## niningerite (MgS)
GW (G₀W₀@PBE) results
calculated VBM–CBM gap: 4.28 eV

## trigonal Na₃TaNb₂O₉ (space group P3̄m1), (0001) biaxial strain, ε = +3%
PBEsol results
calculated VBM–CBM gap: 1.51 eV

## tetragonal MgScSe₂I (space group I4̄m2), external pressure of 6 GPa
GLLB-SC results
calculated VBM–CBM gap: 3.63 eV

## In5AlAs4P2 (space group Pmm2)
PBEsol results
calculated VBM–CBM gap: 0.19 eV

## orthorhombic CdSeO₄ (space group Cmcm), +2.25% [100] uniaxial strain
HSE06@PBE results
calculated VBM–CBM gap: 3.52 eV

## SnGe3Si2N8 (space group Pm), +2.4% uniaxial strain along [100]
HSE06@PBE results
calculated VBM–CBM gap: 3.47 eV

## wurtzite MgSe (space group P63mc), +1.8% shear strain between [0001] and [11-20]
GW (G₀W₀@PBE) results
calculated VBM–CBM gap: 4.13 eV
measured: unstrained MgSe (zinc blende, F-43m): band gap 4.05 eV (300 K)

## InBNP (space group P-6m2)
HSE06@PBE results
calculated VBM–CBM gap: 1.34 eV